crystal, space group, case, theory, remark, result
PdSi, "Pnma, no. 62", 0.2 atomic percent excess palladium, PBEsol + transition-state theory with r2SCAN vibrations, the same calculation in r2SCAN missed its lab check on diffusion in compounds; a lower path may exist, "Arrhenius activation energy of the a-axis net-transport diffusion coefficient (not the tracer one) of Si at 300 °C 1.39 eV; base-10 logarithm of the net-transport diffusion coefficient of silicon along [100], as distinct from its tracer value, in cm²/s at 100 °C -21.9; base-10 logarithm of the net-transport diffusion coefficient of silicon along [100], as distinct from its tracer value, in cm²/s at 300 °C -15.3; base-10 logarithm of the net-transport diffusion coefficient of silicon along [100], as distinct from its tracer value, in cm²/s at 400 °C -13.5"
HfSi₂, "Cmcm, no. 63", stoichiometric composition, PBEsol + transition-state theory with r2SCAN vibrations, the same calculation in r2SCAN missed its lab check on diffusion in compounds; a lower path may exist, "Arrhenius activation energy of the a-axis net-transport diffusion coefficient (not the tracer one) of Si at 300 °C 2.13 eV; base-10 logarithm of the net-transport diffusion coefficient of silicon along [100], as distinct from its tracer value, in cm²/s at 100 °C -30.3; base-10 logarithm of the net-transport diffusion coefficient of silicon along [100], as distinct from its tracer value, in cm²/s at 300 °C -20.3; base-10 logarithm of the net-transport diffusion coefficient of silicon along [100], as distinct from its tracer value, in cm²/s at 400 °C -17.5"
HfSi, "Pnma, no. 62", stoichiometric composition, r2SCAN + transition-state theory with r2SCAN vibrations, this method missed its lab check on diffusion in compounds; a lower path may exist, "diffusion activation energy Q of Si in the c direction at 300 °C (net atomic transport, not tracer) 5.85 eV; log10 of the mass-transport (non-tracer) diffusion coefficient of Si along the c axis in cm²/s at 100 °C -78.9; log10 of the mass-transport (non-tracer) diffusion coefficient of Si along the c axis in cm²/s at 300 °C -51.4; log10 of the mass-transport (non-tracer) diffusion coefficient of Si along the c axis in cm²/s at 400 °C -43.7; pre-exponential factor of the net-transport (non-tracer) diffusion coefficient of Si along the c axis 1 cm²/s; activation volume ΔV* of the net-transport diffusion coefficient of Si along c (not the tracer coefficient) 1.49 atomic volumes"
RhSi, "Pnma, no. 62", 0.2 atomic percent excess silicon, PBEsol + transition-state theory with r2SCAN vibrations, the same calculation in r2SCAN missed its lab check on diffusion in compounds; a lower path may exist, "diffusion activation energy Q of Si in the c direction at 300 °C (net atomic transport, not tracer) 1.96 eV; log10 of the mass-transport (non-tracer) diffusion coefficient of Si along the c axis in cm²/s at 100 °C -28.7; log10 of the mass-transport (non-tracer) diffusion coefficient of Si along the c axis in cm²/s at 300 °C -19.5; log10 of the mass-transport (non-tracer) diffusion coefficient of Si along the c axis in cm²/s at 400 °C -16.9"
NiSi, Pnma, stoichiometric crystal, r2SCAN + transition-state theory with r2SCAN vibrations, this method missed its lab check on diffusion in compounds; a lower path may exist, "Arrhenius activation energy of the a-axis net-transport diffusion coefficient (not the tracer one) of Si at 300 °C 2.93 eV; base-10 logarithm of the net-transport diffusion coefficient of silicon along [100], as distinct from its tracer value, in cm²/s at 100 °C -40.6; base-10 logarithm of the net-transport diffusion coefficient of silicon along [100], as distinct from its tracer value, in cm²/s at 300 °C -26.8; base-10 logarithm of the net-transport diffusion coefficient of silicon along [100], as distinct from its tracer value, in cm²/s at 400 °C -23.0; D0 of Si along the a axis for net transport (not tracer diffusion) 0.08 cm²/s; Va of D_Si parallel to the a-axis (net-transport diffusivity, not tracer) 1.25 atomic volumes"